[r²SCAN] Li2AgF6 in C2/m, no. 12: density ρ = 4.10 g/cc, energy relative to competing phases = 17 meV per atom, energy of cohesion = 3.22 eV atom⁻¹
[r²SCAN] Hf2TaC in P4/nmm, no. 129: formation energy from the elements = -0.52 eV atom⁻¹
[r²SCAN] Ba2CuZrN3 in Cmme, no. 67: formation energy from the elements = -0.95 eV atom⁻¹
[G0W0 from HSE06 with spin-orbit coupling] Bi2Sb2Po2Te in R-3m, no. 166, start: HSE06: energy margin of the topological classification (G0W0) = 0.47 eV, signed inversion gap at the G0W0 level (negative when bands are inverted) = -1.16 eV, lasting inversion energy from one-shot GW = -0.47 eV
[r²SCAN] diarsenic tritelluride in I2_13, no. 199: net spin moment = 0.00 μB/atom
[r2SCAN+U] LiNiOF in Pmc2_1, no. 26: modulus of rigidity = 51 GPa, modulus of elasticity = 130 GPa
[r²SCAN] Ca2Fe2TaN5 in P2_1/c, no. 14: formation energy from the elements = -0.89 eV atom⁻¹
[r²SCAN] Ti2RhCu2Ge2Si2 in P4/nmm, no. 129: net spin moment = 0.00 μB/atom